Simulation summary

When BaMg₃Ga (P2₁/m, No. 11) is calculated with r2SCAN meta-GGA, the Ga quadrupolar coupling constant CQ (absolute value) is 11.0 MHz and the highest Ga NQR frequency is 5.99 MHz. We ran r2SCAN+rVV10 on Cu2ZnSI2 (Cmc21) and found that its Zn quadrupolar coupling constant CQ (absolute value) is 24.3 MHz, its highest Zn NQR frequency is 7.00 MHz, its electric field gradient Vzz at S is 3.76 ×10²¹ V/m², its quadrupole asymmetry parameter for sulfur is 0.71, its S quadrupolar coupling constant CQ (absolute value) is 6.31 MHz and its highest S NQR frequency is 3.41 MHz. When NaNiPS₄ (I4/mcm, No. 140) is calculated with r2SCAN meta-GGA, the Ni quadrupolar coupling constant CQ (absolute value) is 74.6 MHz, the highest Ni NQR frequency is 37.3 MHz, the electric field gradient Vzz at P is -0.96 ×10²¹ V/m², the quadrupole asymmetry parameter for phosphorus is 0.00, the electric field gradient Vzz at S is 15.6 ×10²¹ V/m² and the quadrupole asymmetry parameter for sulfur is 0.70. We ran r2SCAN+U on Mg₂Ni₂RhO₆ (C2/m, No. 12) and found that its Ni quadrupolar coupling constant CQ (absolute value) is 19.5 MHz, its highest Ni NQR frequency is 9.76 MHz, its electric field gradient Vzz at Rh is -8.66 ×10²¹ V/m² and its quadrupole asymmetry parameter for rhodium is 0.38.